| Compound | Space group | Case | Method | Remark | Result |
|---|---|---|---|---|---|
| ZrNi3Zn2 | P-3m1 | (10-10) surface, 3.6 Å film | DFT-r2SCAN | - | electronic density of states near the Fermi level (within about 0.2 eV) 0.404 states/eV per atom |
| BaSr4O5 | C2/m | (010) surface, 7.3 Å film | DFT-HSE06 | - | conduction band minimum below the vacuum level 0.97 eV |
| Pb2O3 | P21/c | (001) surface, 3.6 Å film | DFT-PBEsol | - | calculated band gap 0.95 eV |
| monoclinic ScSeS | C2/m | neutral H at an interstitial site, 36-atom cell, from the pure elements | DFT-r2SCAN | - | formation enthalpy 1.13 eV |
| orthorhombic Li2O | Pnma | Pd atom occupying a Li lattice site (3-fold site), 12.5% Pd | DFT-PBEsol | - | total spin moment m_s of the cell 1 Bohr magnetons; max. atomic spin moment m_s 0.651 Bohr magnetons |
| triclinic Fe9Al8In4 | P1 | - | DFT-PBEsol | - | volume per atom 14.3 A^3/atom |
| hexagonal TaMo3C2N2 | P-6m2 | P atom occupying a C lattice site, 1 in 8 | DFT-PBEsol | - | electronic density of states near the Fermi level (within about 0.4 eV) 0.265 states/eV per atom |
| tetragonal WCoGe2Si2 | P4/mmm | Ga atom occupying a Si lattice site, 12.5% Ga | DFT-r2SCAN | - | electronic density of states near the Fermi level (within about 0.4 eV) 0.265 states/eV per atom |
| tetragonal PtPd5As | P4/mmm | Ga atom occupying an As lattice site, 1 in 4 | DFT-r2SCAN | - | substitution energy E_sub -0.28 eV |
| cubic SrLaCoH6 | F-43m | - | DFT-PBEsol | without LO-TO splitting | maximum zone-center phonon frequency (no LO-TO splitting) 1394 1/cm |
| stannite-type Cu2HgSnSe4 | - | Pd atom occupying a Cu lattice site, 1 in 8 | DFT-HSE06 | - | calculated energy gap between occupied and unoccupied states 0.000 eV |
| tetragonal YNi2B2C | I4/mmm | neutral vacant Y site, 30-atom cell | DFT-PBEsol | - | electronic density of states near the Fermi level (within about 0.4 eV) 0.328 states/eV per atom |
| orthorhombic Ti3InN | Cmmm | neutral In-on-Ti antisite defect (15-fold site), 30-atom cell | r2SCAN+SOC | - | electronic density of states near the Fermi level (within about 0.4 eV) 0.627 states/eV per atom |
| monoclinic Mg2CdZn3S6 | Cm | neutral vacant Zn site (site 1 of 3), 48-atom cell | r2SCAN+D4 | doubtful: the moment doesn't fit the electron count, so bands are partly filled on this k-mesh | calculated maximum bandgap in the neighbourhood of the Fermi energy 2.675 eV; calculated energy gap between occupied and unoccupied states 0.000 eV |
| tetragonal Y4AsTe3 | I4/mmm | - | rev-vdW-DF2 | - | electronic density of states near the Fermi level (within about 0.2 eV) 0.432 states/eV per atom |
| rhombohedral Pt2NiAl3 | R3m | In atom occupying an Al lattice site (site 1 of 3), 1 in 12 | LAK | doubtful: it includes the strain energy of another functional's geometry | substitution energy E_sub 1.22 eV |
| monoclinic In7GaAs7Sb | Cm | Zn atom occupying an In lattice site (site 1 of 5), 1 in 14 | SCAN+rVV10 | - | calculated energy gap between occupied and unoccupied states 0.000 eV |
| cubic ScPtAgZn | F-43m | - | DFT (LDA) | doubtful: it includes the strain energy of another functional's geometry | formation energy per atom -0.61 eV atom⁻¹ |
| tetragonal Cs2GeCl4Br2 | I4/mmm | - | DFT-r2SCAN | doubtful | harmonic mean of the directional hole effective masses 1.552 m_0 |
| Mg2NiAg | P4/mmm | Au substituting for Ag, 1 in 8 | DFT-r2SCAN | - | electronic density of states near the Fermi level (within about 0.4 eV) 0.403 states/eV per atom |
| orthorhombic Sc2S3 | Fddd | Mo atom occupying a Sc lattice site (site 1 of 2), 1 in 16 | N12 | doubtful: it includes the strain energy of another functional's geometry | substitution energy E_sub 4.02 eV |
| famatinite Cu3SbS4 | I-42m | Al substituting for Sb, 1 in 4 | PET-OMat-S (machine-learned potential) | - | substitution energy E_sub -2.33 eV |
| inverse Heusler Fe2CoSi | F-43m | neutral vacant Si site, 32-atom cell | HISS | doubtful: the run may have ended in a false, metastable or unconverged electronic or spin state | electronic density of states near the Fermi level (within about 0.4 eV) 0.345 states/eV per atom; spin polarisation near the Fermi level -43.02 %; total spin moment m_s of the cell 55.01 Bohr magnetons; max. atomic spin moment m_s 3.235 Bohr magnetons |
| orthorhombic KInSe | Cmcm | (110) facet, 11.8 Å film | DFT-HSE06 | - | conduction band minimum below the vacuum level 3.67 eV |
| tetragonal TiTaSn4 | I4/mcm | neutral vacant Ta site, 24-atom cell, from the pure elements | DFT-PBEsol | doubtful | formation enthalpy 1.02 eV |
| Ti2V2Ir | I4/mmm | - | PET-OMAD-S (machine-learned potential) | - | Hill-averaged shear modulus G_H 53.13 GPa; VRH-averaged elastic modulus E 144.6 GPa; C11 256.8 GPa; C12 126.0 GPa; C13 129.5 GPa; C33 271.8 GPa |
| orthorhombic Ti4Nb12GaB15 | Fmm2 | - | DFT-HSE06 | - | electronic density of states near the Fermi level (within about 0.4 eV) 0.232 states/eV per atom |
| triclinic CuAg3Sn2S4Se2 | P1 | - | DFT-r2SCAN | - | volume per atom 24.3 A^3/atom |
| monoclinic FeAsO4 | C2 | Mn atom occupying a Fe lattice site, 1 in 4 | DFT-HSE06 | doubtful: it includes the strain energy of another functional's geometry | substitution energy E_sub 0.23 eV |
| PtNi2CuAl4 | P4mm | (110) surface, 6.2 Å film | DFT-r2SCAN | - | work function Φ 4.82 eV |
| orthorhombic Sr2Ag4GaSn3 | C222 | Na atom occupying a Sr lattice site, 1 in 6 | DFT-HSE06 | - | substitution energy E_sub 1.76 eV |
| orthorhombic CoFe | Cmme | (010) facet, 7.9 Å film | DFT (LDA) | - | work function Φ 5.00 eV |